DFT results

According to DFT-r2SCAN, Ni2AuIn2 intermetallic in P3m1, no. 156 has a density of states within about 0.4 eV of the Fermi level of 0.538 states/eV per atom.
According to DFT-r2SCAN, a Ga dopant on a Si site (Ga_Si) (site 4 of 4) in niobium iridium palladium silicide Nb4IrPd3Si4 in Pm, no. 6 (1 in 8) has a density of states within about 0.4 eV of the Fermi level of 0.484 states/eV per atom.
According to HSEsol, a neutral Pd vacancy in VPd2Au2 in I4/mmm (25-atom cell) has a density of states within about 0.4 eV of the Fermi level of 0.485 states/eV per atom.
According to DFT-r2SCAN, Ti4Ru intermetallic in P-1, no. 2 has a density of states within about 0.4 eV of the Fermi level of 1.172 states/eV per atom.
At the HSE03 level, a Se dopant on an As site (Se_As) (4-fold site) in calcium silver copper arsenide Ca2AgCu4As3 in C222, no. 21 (1 in 9) shows a density of states within about 0.4 eV of the Fermi level of 0.228 states/eV per atom.
According to DFT (LDA), a P dopant on a C site (P_C) in chromium carbide Cr2C in R-3m, no. 166 (25% P) has a density of states within about 0.4 eV of the Fermi level of 0.792 states/eV per atom.
According to DFT-HSE06, HfRh4Zn2Ga in P4/mmm has a density of states within about 0.4 eV of the Fermi level of 0.182 states/eV per atom.
At the r²SCAN+SOC level, Ta2Nb10Sn3As in Pmmm shows a density of states within about 0.4 eV of the Fermi level of 0.934 states/eV per atom.